Simulation summary

crystal & symmetry & case & theory & remark & result & measured \\
\hline
BeS & P-3m1 & -3% biaxial strain in the (0001) plane, other dimensions held & PBEsol+D3(BJ) & without LO-TO splitting & maximum zone-center phonon frequency (no LO-TO splitting) 667 cm-1 & - \\
Y2CrN & R-3m & +1.5% biaxial strain in the (0001) plane & hybrid DFT (HSE06) & - & mean atomic volume 21.3 Å³/atom & - \\
Zn2SiO4 & I-42m & at 3 GPa & PBEsol+D3(BJ) & - & theoretical smallest direct gap 3.267 eV & Zn2SiO4 (willemite, R-3) at ambient pressure: band gap = 5.4 eV \\
ordered Al0.75In0.25Sb & P-43m & - & hybrid DFT (HSE06) & - & theoretical electronic band gap 1.54 eV & - \\
SnCdS2 & P3m1 & - & DFT-PBEsol & - & minimum optical phonon frequency ω_min at the Γ point (imaginary modes negative) 48.05 cm-1 & - \\
H2HgF4 & C2/m & at 6 GPa & r2SCAN+D3(BJ) & doubtful: two programs disagree under rVV10; without LO-TO splitting & maximum zone-center phonon frequency (no LO-TO splitting) 2055 cm-1 & - \\
NiZnSi & Imma & on the lattice of NiZnGa & DFT-PBEsol & - & density of electronic states g(E) within roughly 0.2 eV on either side of the Fermi level 0.539 states/eV per atom; max. atomic spin moment m_s 0.000 μ_B & - \\
In5NAs3Sb & R3m & - & SevenNet-0 (machine-learned potential) & - & mean atomic volume 27.8 Å³/atom & - \\